Simulation summary

formula & symmetry & theory & λ at the reflectance dip [nm] & reflectivity at the dip wavelength [%] \\
\hline
Zn5NiHf & P4/mmm, #123 & r²SCAN & 620 & 50 \\